Computed values

formula  space group  system  functional  remark  result
elementary step HI_ad → H_ad + I_ad on the Mo(110) surface in the presence of 2.7 coadsorbed CH2CHCH2 per nm²  -  1.12 nm² cell  RPBE//rev-vdW-DF2  the clean surface was searched harder than the layer; the clean surface's value is doubtful  ΔEa,app (covered − clean), with gas-phase reference states 0.53 eV
clean Si(111)(2×2), adatom–rest-atom model  -  surface Si atom (bonded to 3 Si, and to Cl of the adsorbate; 0.2 Å above the adsorbate-free surface's top heavy atom) beside reacted HCl (split into Cl (on Si) and H (on Si)), coverage 0.65 per nm²  r²SCAN on r²SCAN+rVV10 geometries  the real surface's full reconstruction is left out; other products may be lower  ground-state q_Bader(Si) 0.73 e; Bader charge of Si with the core hole (hole charge included) -0.19 e
monoclinic gallium sesquioxide  -  (Mg_{Ga} + N_{O}) complex, charge +3, spin 1/2, on the O site with 3 Ga at a mean 1.91 Å and the Ga site with 6 O at a mean 2.00 Å, about C1 symmetry, nucleus: Ga with 4 O at 1.79 to 2.03 Å, 2.76 Å from the atom with the most spin  DD-PBE0 on HSE06 geometries  the isotropic part lacks core polarization  ⁶⁹Ga isotropic hyperfine coupling 42.1 MHz; b(⁶⁹Ga) (axial hf term, A∥ = a + 2b) 5.52 MHz
zinc-blende GaP  F-43m  Sn on P's site, charge 0, spin 1/2, about C1 symmetry, nucleus: P with 4 Ga at 2.36 to 2.38 Å, 3.82 Å from the atom with the most spin  DD-PBE0 on HSE06 geometries  -  Voronoi atomic spin population ρ 0.053 electrons